- ScFeGe (P-62m), -0.5% biaxial strain in the (10-10) plane: PET-OMat-S (machine-learned potential) E_strain 0.466 meV per atom, half-trace of the in-plane stress tensor (compression negative) -0.907 GPa
- HfSSe (P21/m): DFT (LDA) arithmetic mean of the Voigt and Reuss shear moduli 32.03 GPa, VRH-averaged elastic modulus E 77.74 GPa, isotropic Poisson ratio (VRH) 0.213